Simulation summary

a Gd contact to 4H-SiC(0001) was studied in r²SCAN with HSE06 band edges (remark: this method failed its lab check; 4f levels left out), where its electron barrier height equals 1.18 eV and its hole barrier height equals 1.96 eV.
a Ta5Si3 contact to Si(001), with Te segregated at the interface was studied in r²SCAN with HSE06 band edges (remark: this method failed its lab check), where its electron barrier height equals 0.38 eV and its hole barrier height equals 0.74 eV.
an Y contact to AlN(0001) was studied in r²SCAN with HSE06 band edges (remark: this method failed its lab check), where its electron barrier height equals 1.51 eV and its hole barrier height equals 4.09 eV.
the a-LaO0.91N0.39/GaAs interface was studied in r²SCAN with hybrid band edges (remark: a learned potential made the glass; this method failed its lab check), where its ΔE_c (barrier for electrons) equals 0.807 eV and its ΔE_v (barrier for holes) equals 0.76 eV.
Within r²SCAN with HSE06 band edges, a Bi contact to CdSe(000-1) (remark: this method failed a lab check: a barrier's change between two contacts on one III–V crystal; this method failed a lab check: a barrier's change between two nitrides or other such compounds on Si or Ge) is found to have an electron barrier height of 0.29 eV and a hole barrier height of 1.13 eV.
RuSb on H-terminated diamond(111) was studied in r²SCAN with HSE06 band edges (remark: this method failed its lab check), where its electron barrier height equals 4.77 eV and its hole barrier height equals 0.52 eV.
orthorhombic TlF(001) with a cubic TaC(100) overlayer was studied in r²SCAN+rVV10 with HSE06 band edges (remark: this method failed a lab check: a barrier's change between two metals on one substrate), where its electron barrier height equals 0.30 eV and its hole barrier height equals 3.19 eV.
a Sb contact to CdZnTe2(001) was studied in r²SCAN with HSE06 band edges (remark: this method failed a lab check: a barrier's change between two contacts on one III–V crystal; this method failed a lab check: a barrier's change between two nitrides or other such compounds on Si or Ge), where its electron barrier height equals 1.17 eV and its hole barrier height equals 0.31 eV.
Sb(0001) bonded to K-ended KMgF3(001) (cubic perovskite structure) was studied in r²SCAN+rVV10 with HSE06 band edges, where its electron barrier height equals 5.94 eV.
RuAl(110) bonded to SiC(110) (zinc blende structure) was studied in r²SCAN+rVV10 with HSE06 band edges, where its electron barrier height equals 0.66 eV.
amorphous Y2Zn2O5 on 4H-SiC was studied in r²SCAN with hybrid band edges (remark: a learned potential made the glass; this method failed a lab check: barrier for electrons), where its ΔE_c (barrier for electrons) equals -1.024 eV.
Within r²SCAN+rVV10 with HSE06 band edges, M'-type GdTaO4(11-1) with a Fe2P-type Pd2Si(10-10) overlayer (remark: this method failed a lab check: a barrier's change between two metals on one substrate; 4f levels left out) is found to have an electron barrier height of 1.47 eV and a hole barrier height of 4.13 eV.
Within r²SCAN with HSE06 band edges, a Pt2Ge contact to ZnO(000-1) (remark: this method failed its lab check) is found to have an electron barrier height of 0.30 eV and a hole barrier height of 2.20 eV.
Fd-3m PrPt2(110) on F-43m ScPdSb(110) was studied in r²SCAN+rVV10 with HSE06 band edges (remark: this method failed a lab check: a barrier's change between two metals on one substrate; 4f levels left out), where its electron barrier height equals 0.49 eV and its hole barrier height equals -0.09 eV.
Within r²SCAN with HSE06 band edges, an Au3In contact to Ge(110) (remark: this method failed its lab check) is found to have an electron barrier height of 0.66 eV and a hole barrier height of 0.00 eV.
Within r²SCAN+rVV10 with HSE06 band edges, Pm-3n Nb3Ge(111) on Pna21 ZnCl2(100) (remark: this method failed a lab check: a barrier's change between two metals on one substrate) is found to have an electron barrier height of 1.24 eV and a hole barrier height of 4.32 eV.